Computed values

| formula | system | theory | remark | shift of the metal/oxide barrier for electrons (positive toward higher effective work function) [eV] |
|---|---|---|---|---|
| O vacancy in an O-enriched stack of amorphous SiO₂ between Ru(0001) electrodes, 1.1 extra O per nm² | in the a-SiO₂ dielectric, 3.8 Å from the terminating plane of the electrode at interface 2, first shell of 2 Si, density per area 10.5×10¹³ cm⁻² | LAK | one site in one model; only its sign was checked against measurements | 0.19 |
| La on Hf's site in a stack of amorphous HfO2 between TiN(001) electrodes with 5.2 more O per nm² | 2.9 Å from the electrode's outer plane at interface 1, at a site bonded to 1 N + 7 O, 8.6×10¹³ per cm² | HSE | one site in one model; includes a wider rearrangement of the stack; only its sign was checked against measurements | -0.17 |
| N vacancy in a stack of amorphous HfO₂ sandwiched between TaN(001) electrodes, with an excess of 4.8 O per nm² | at a depth of 4.4 Å into the electrode from interface 1, bonded to 6 Ta, 8.0×10¹³ cm⁻² | GGA-PBEsol | one site in one model; only its sign was checked against measurements | -0.02 |
| O interstitial in a metal–insulator–metal stack of amorphous HfO₂ with Ru(0001) electrodes | electrode side of interface 1, 3.5 Å from the interface, 10.5×10¹³ /cm² | HSE | one site in one model; run without spin; only its sign was checked against measurements | 0.04 |
| C_O in the Ti₃AlC(001)/a-HfO₂/Ti₃AlC(001) stack | site in the electrode's interface layer (interface 1), CN(Al) = 1, CN(Hf) = 2, 7.2×10¹³ cm⁻² | r²SCAN | one site in one model; the defect moves or rebonds away from this site; includes a wider rearrangement of the stack; another form of the defect shifts it differently; the oxide holds a little charge at the Fermi level; only its sign was checked against measurements | 0.14 |
| TiN(001)/m-ZrO₂(010)/TiN(001) stack with 5.5 excess O nm⁻² and an interstitial F | separation of 2.1 Å from the electrode's top atomic plane facing interface 1, areal concentration 9.2×10¹³ cm⁻² | LAK | one site in one model; includes a wider rearrangement of the stack; only its sign was checked against measurements | 0.03 |
| interstitial N in a stack of orthorhombic Hf0.5Zr0.5O2 between W(001) electrodes with 6.0 more O per nm² | in the outermost electrode plane at interface 1, 7.5×10¹³ cm⁻² | GGA-PBEsol | one site in one model; only its sign was checked against measurements | 0.01 |
| B interstitial in a metal–insulator–metal stack of amorphous Al₂O₃ with Mo(110) electrodes | separation of 1.6 Å from the electrode's top atomic plane facing interface 1, areal concentration 8.9×10¹³ cm⁻² | r²SCAN | one site in one model; includes a wider rearrangement of the stack; another form of the defect shifts it differently; only its sign was checked against measurements | -0.16 |
| O interstitial in an amorphous Ta₂O₅ stack between TiN(001) electrodes with 5.2 nm⁻² excess O | electrode side of interface 1, 2.3 Å from the interface, 8.6×10¹³ /cm² | HSE | one site in one model; the defect moves or rebonds away from this site; includes a wider rearrangement of the stack; only its sign was checked against measurements | -0.06 |
| C vacancy in a stack of monoclinic HfO2(001) between TaC(001) electrodes | at a depth of 4.4 Å into the electrode from interface 1, bonded to 6 Ta, 7.5×10¹³ cm⁻² | HSE | one site in one model; only its sign was checked against measurements | -0.02 |
| La_Hf in the Pt(111)–m-HfO₂(010)–Pt(111) capacitor stack | distance 2.3 Å to the electrode's outermost atomic plane, interface 1, bonds to 7 O, 9.4×10¹³ cm⁻² | HSE | one site in one model; includes another atom's leaving its site; run without spin; only its sign was checked against measurements | 0.00 |
| oxygen vacancy in the O-enriched (+5.6 O/nm²) TiN(111)/o-Hf₀.₅Zr₀.₅O₂/TiN(111) heterostructure | (2 Hf, 2 Zr)-coordinated site in the orthorhombic Hf₀.₅Zr₀.₅O₂ film, 4.1 Å off the outer plane of electrode atoms at interface no. 1, 6.3×10¹³ defects per cm² | HSE | one site in one model; another form of the defect shifts it differently; includes a false magnetism of the electrode; only its sign was checked against measurements | 0.22 |
| O interstitial in a metal–insulator–metal stack of amorphous Al₂O₃ with W(110) electrodes | separation of 1.5 Å from the electrode's top atomic plane facing interface 2, areal concentration 8.8×10¹³ cm⁻² | GGA-PBEsol | one site in one model; only its sign was checked against measurements | 0.16 |
| Cl on O's site in a stack of monoclinic HfO2(010) between W(110) electrodes | 1.9 Å from the electrode's outer plane at interface 1, at a site bonded to 1 Hf + 2 W, 9.4×10¹³ per cm² | GGA-PBEsol | one site in one model; includes another atom's leaving its site; only its sign was checked against measurements | 0.04 |
| interstitial H in a stack of amorphous HfO2 and amorphous SiO2 between TiN(001) electrodes with 1.7 more O per nm² | 3.2 Å inside the electrode from interface 1 (with the amorphous HfO2), 8.6×10¹³ per cm² | GGA-PBEsol | one site in one model; only its sign was checked against measurements | -0.01 |